DFT results

Formula & System & Functional & Remark & ¹⁷O quadrupolar coupling constant C_Q [MHz] & η$_Q$ \\
\hline
a-InGaZnO$_4$ (low density, 4.75 g/cc) & O atom (bonded to 2 Ga and 1 Zn; 3.22 Å from the defect) at interstitial H (charge +1; as a hydroxyl; nearest metals In at 2.6 Å, In at 2.6 Å, Zn at 3.7 Å, Zn at 3.7 Å and Zn at 3.8 Å) & DFT-r2SCAN & such values missed their lab check; a learned potential made the glass & -4.77 & 0.68 \\